Computed values

compound  space group  system  method  remark  result
MgB2SeS3  Cm  -  PET-OMat-S+D3(BJ) (machine-learned potential)  -  atomic volume 17.2 Å3/atom
Lu2C3N6  R32  biaxially strained by +2.25% in the (10-10) plane, cell otherwise fixed  HISS  -  theoretical direct gap Eg,dir 5.495 eV
V2Rh2ZnIn  P4mm  -  optB88-vdW  doubtful  density of electronic states g(E) within roughly 0.4 eV on either side of the Fermi level 0.861 states/eV per atom
HgCa3F8  Pm-3m  -  r2SCAN  -  longitudinal sound speed in the polycrystalline material 5.504 km/s; transverse elastic wave velocity in the polycrystal 2.804 km/s; Debye temperature from elastic constants 390.5 K